With r2SCAN, we obtain for rhombohedral Pd3Tl2SeS (space group No. 160) a stiffness matrix element C33 of 78.25 GPa, a stiffness matrix element C44 of 18.62 GPa, a Poisson's ratio from the Hill-averaged bulk and shear moduli of 0.373, a polycrystalline longitudinal elastic wave velocity vl of 2.865 km/s, a vt (polycrystal) of 1.290 km/s and a ΘD (elastic) of 157.7 K.
Calculations on orthorhombic RbB2VO6 (space group No. 31) with PBE+U yield a largest atomic spin magnetic moment of 0.000 μB.
With HISS, we obtain for monoclinic GdY3Sc4O12 (space group No. 6) (remark: doubtful) an electron effective mass m* of 2.10 mₑ.
With DSH, we obtain for monoclinic C4H4N6S2 (space group No. 15) (under 2 GPa) a theoretical bandgap energy of 6.14 eV.